PBEsol on HSE06 geometries gives the $\mathrm{C_{O}}$-$\mathrm{Nb_{Hf}}$ complex in monoclinic hafnium(IV) oxide (charge -2, spin 1/2, on the O site with 4 Hf at a mean 2.20 Å, about C1 symmetry, nucleus: Hf with 6 O at 2.08 to 2.29 Å and 1 C at 2.17 Å, 3.88 Å from the atom with the most spin) (remark: hardly checked against measurements for such a metal; the isotropic part lacks core polarization) an A$_{iso}$(¹⁷⁷Hf) of 13.6 MHz and a dipolar ¹⁷⁷Hf hyperfine coupling constant T (A∥ = a$_{iso}$ + 2T) of 0.78 MHz.